Q: What does r²SCAN give for H interstitial in amorphous InGaZnO₄ (cooling rate 3 K/ps) (+1 charge state, OH with O bonded to Ga×2 (1.90/2.03 Å), d(H···O) = 1.84 Å to the next O) (remark: a learned potential made the glass; this method's wavenumbers just missed their lab check)?
A: The O-H stretching mode frequency (harmonic) is 3474 1/cm, the bond length d(O-H) is 0.978 Å and the Bader net charge on hydrogen is 0.62 e.

Task: estimate the r²SCAN result for interstitial H in amorphous Ga-Zn oxide (Ga:Zn = 2:1) (charge -1, as a hydroxyl whose O is bonded to Ga at 1.86 Å, Ga at 2.00 Å, with the next O 2.19 Å from H) (remark: a learned potential made the glass; this method's wavenumbers just missed their lab check).
Answer: O-H stretching mode frequency (harmonic) 3516 1/cm, bond length d(O-H) 0.979 Å and Bader net charge on hydrogen 0.63 e

Q: What does r²SCAN give for interstitial H in amorphous In-Ga-Zn-O with an In:Ga:Zn atomic ratio of 1:2:1 (-1 charge state, OH with O bonded to Zn×2 (1.98/2.07 Å), d(H···O) = 1.7 Å to the next O) (remark: a learned potential made the glass; this method's wavenumbers just missed their lab check)?
A: The O-H stretching mode frequency (harmonic) is 3501 1/cm, the bond length d(O-H) is 0.974 Å and the Bader net charge on hydrogen is 0.60 e.

Q: What does r²SCAN give for H at an interstitial site in amorphous In-Zn oxide (In:Zn = 5:1 at. ratio) (charge state +1, H forms a hydroxyl on an O with two Zn neighbours (1.98, 2.12 Å) and one In (2.21 Å), nearest other O 1.53 Å from H) (remark: a learned potential made the glass; this method's wavenumbers just missed their lab check)?
A: The O-H stretching mode frequency (harmonic) is 2529 1/cm, the bond length d(O-H) is 1.026 Å and the Bader net charge on hydrogen is 0.62 e.

Task: estimate the r²SCAN result for interstitial H in amorphous In-Ga-Zn-O with an In:Ga:Zn atomic ratio of 3:1:1 (charge +1, hydroxyl O bonded to In at 2.10, 2.11 and 2.25 Å, next O at 1.72 Å from H) (remark: a learned potential made the glass; this method's wavenumbers just missed their lab check).
Answer: O-H stretching mode frequency (harmonic) 3220 1/cm, bond length d(O-H) 0.991 Å and Bader net charge on hydrogen 0.62 e

Task: estimate the r²SCAN result for H at an interstitial site in amorphous Ga-Zn oxide (Ga:Zn = 1:5 at. ratio) (charge -1, hydroxyl O bonded to Zn at 2.02, 2.08 and 2.15 Å, next O at 2.4 Å from H) (remark: a learned potential made the glass; this method's wavenumbers just missed their lab check).
Answer: O-H stretching mode frequency (harmonic) 3625 1/cm, bond length d(O-H) 0.973 Å and Bader net charge on hydrogen 0.58 e

Task: estimate the r²SCAN result for interstitial H in amorphous In-Ga-Zn-O with an In:Ga:Zn atomic ratio of 1:1:2 (+1 charge state, OH with O bonded to Zn (2.10 Å) and In×2 (2.19/2.25 Å), d(H···O) = 2.09 Å to the next O) (remark: a learned potential made the glass; this method's wavenumbers just missed their lab check).
Answer: O-H stretching mode frequency (harmonic) 3590 1/cm, bond length d(O-H) 0.975 Å and Bader net charge on hydrogen 0.60 e

Task: estimate the r²SCAN result for interstitial H in amorphous In-Ga-Zn-O with an In:Ga:Zn atomic ratio of 2:1:3 (-1 charge state, OH with O bonded to Zn (2.12 Å) and In×2 (2.24/2.26 Å), d(H···O) = 1.62 Å to the next O) (remark: a learned potential made the glass; this method's wavenumbers just missed their lab check).
Answer: O-H stretching mode frequency (harmonic) 2892 1/cm, bond length d(O-H) 1.005 Å and Bader net charge on hydrogen 0.61 e

Task: estimate the r²SCAN result for interstitial H in amorphous In-Ga-Zn-O with an In:Ga:Zn atomic ratio of 3:1:2 (+1 charge state, hydroxyl O coordinated to Zn (1.99 Å), In (2.16 Å) and Ga (2.30 Å), H 2.39 Å from its second-nearest O) (remark: a learned potential made the glass; this method's wavenumbers just missed their lab check).
Answer: O-H stretching mode frequency (harmonic) 3624 1/cm, bond length d(O-H) 0.973 Å and Bader net charge on hydrogen 0.61 e

Q: What does r²SCAN give for interstitial H in amorphous In-Ga-Zn-O with an In:Ga:Zn atomic ratio of 4:1:1 (-1 charge state, OH with O bonded to In×2 (2.10/2.13 Å), d(H···O) = 1.56 Å to the next O) (remark: a learned potential made the glass; this method's wavenumbers just missed their lab check)?
A: The O-H stretching mode frequency (harmonic) is 2728 1/cm, the bond length d(O-H) is 1.014 Å and the Bader net charge on hydrogen is 0.61 e.

Q: What does r²SCAN give for H at an interstitial site in amorphous In-Zn oxide (In:Zn = 2:1 at. ratio) (charge state +1, hydroxyl group, O–Zn bonds 2.05 and 2.30 Å, O–In bond 2.21 Å, nearest H···O contact 1.73 Å) (remark: a learned potential made the glass; this method's wavenumbers just missed their lab check)?
A: The O-H stretching mode frequency (harmonic) is 3115 1/cm, the bond length d(O-H) is 0.996 Å and the Bader net charge on hydrogen is 0.61 e.

Q: What does r²SCAN give for interstitial H in amorphous In-Ga-Zn-O with an In:Ga:Zn atomic ratio of 1:3:2 (-1 charge state, OH with O bonded to Ga (1.96 Å) and Zn×2 (1.99/2.14 Å), d(H···O) = 1.61 Å to the next O) (remark: a learned potential made the glass; this method's wavenumbers just missed their lab check)?
A: The O-H stretching mode frequency (harmonic) is 2708 1/cm, the bond length d(O-H) is 1.017 Å and the Bader net charge on hydrogen is 0.63 e.

Q: What does r²SCAN give for interstitial H in amorphous In-Ga-Zn oxide (In:Ga:Zn = 2:2:1) (charge -1, as a hydroxyl whose O is bonded to Ga at 2.00 Å, In at 2.23 Å, In at 2.59 Å, with the next O 2.36 Å from H) (remark: a learned potential made the glass; this method's wavenumbers just missed their lab check)?
A: The O-H stretching mode frequency (harmonic) is 3678 1/cm, the bond length d(O-H) is 0.969 Å and the Bader net charge on hydrogen is 0.59 e.

Task: estimate the r²SCAN result for H at an interstitial site in amorphous Ga-Zn oxide (Ga:Zn = 1:1 at. ratio) (charge +1, hydroxyl O bonded to Zn at 1.95, 1.95 and 2.35 Å, next O at 2.48 Å from H) (remark: a learned potential made the glass; this method's wavenumbers just missed their lab check).
Answer: O-H stretching mode frequency (harmonic) 3681 1/cm, bond length d(O-H) 0.970 Å and Bader net charge on hydrogen 0.59 e

Task: estimate the r²SCAN result for interstitial H in amorphous In-Ga-Zn-O with an In:Ga:Zn atomic ratio of 1:1:4 (charge state -1, OH group bound to Zn (1.93 Å) and In (2.22 Å) through O, H···O distance to the next O 2.49 Å) (remark: a learned potential made the glass; this method's wavenumbers just missed their lab check).
Answer: O-H stretching mode frequency (harmonic) 3750 1/cm, bond length d(O-H) 0.965 Å and Bader net charge on hydrogen 0.56 e

Task: estimate the r²SCAN result for H at an interstitial site in amorphous In-Zn oxide (In:Zn = 1:1 at. ratio) (charge state +1, H forms a hydroxyl on an O with two Zn neighbours (2.03, 2.05 Å) and one In (2.32 Å), nearest other O 1.83 Å from H) (remark: a learned potential made the glass; this method's wavenumbers just missed their lab check).
Answer: O-H stretching mode frequency (harmonic) 3353 1/cm, bond length d(O-H) 0.984 Å and Bader net charge on hydrogen 0.60 e